{"formula": "Ge3H", "case": "sheet, with F for the outermost H", "xc": "DFT-HSE06", "electron affinity χ [eV]": 6.73}
{"formula": "(0 1 0) orthorhombic Na3AlGeSe surface", "sg": "Ima2, orthorhombic", "case": "13.8 Å slab", "xc": "RPBE+D3", "electron affinity χ [eV]": 1.98}
{"formula": "(1 0 0) tetragonal Li2CaSiO4 surface", "sg": "I-42m, tetragonal", "case": "12.6 Å slab", "xc": "HSE06@PBE", "electron affinity χ [eV]": 2.58}
{"formula": "TiSeTe", "case": "two-dimensional (2D) nanosheet", "xc": "DFT-PBE", "remark": "doubtful", "electron affinity χ [eV]": 5.12}
{"formula": "(1 0 0) tetragonal ZrO2 surface", "sg": "P42/nmc, tetragonal", "case": "7.2 Å slab", "xc": "DFT-PBE", "electron affinity χ [eV]": 2.47, "measured": "ZrO2 (phase not stated): electron affinity = 2.5 eV"}
{"formula": "SnBiSbTe4", "case": "two-dimensional (2D) nanosheet", "xc": "DFT-PBE", "electron affinity χ [eV]": 4.35}
{"formula": "alpha-CsCl", "sg": "Pm-3m", "case": "(110) surface, 11.5 Å film", "xc": "TPSS", "electron affinity χ [eV]": 0.77}
{"formula": "(1 0 0) tetragonal Sc3AlN4 surface", "sg": "I4/mmm, tetragonal", "case": "6.6 Å slab", "xc": "DFT-PBEsol", "electron affinity χ [eV]": 3.15}
{"formula": "Si3CGe2", "sg": "I-4m2", "case": "(100) surface, 3.7 Å film, hydrogen-capped", "xc": "DFT-PBEsol", "electron affinity χ [eV]": 3.43}
{"formula": "(0 0 1) rock-salt AgCl surface", "sg": "Fm-3m, cubic", "case": "11.2 Å slab", "xc": "HSE06@PBE", "electron affinity χ [eV]": 4.17, "measured": "AgCl (Fm-3m): electron affinity = 3 eV"}
{"formula": "(0001) beta-Si3N4 surface", "case": "7.3 Å slab", "xc": "DFT-PBE", "electron affinity χ [eV]": 3.93, "measured": "Si3N4 (amorphous): electron affinity = 2 eV"}
{"formula": "SnGeSeTe", "sg": "R3m", "case": "(11-20) surface, 19.1 Å film", "xc": "DFT-PBEsol", "electron affinity χ [eV]": 4.22}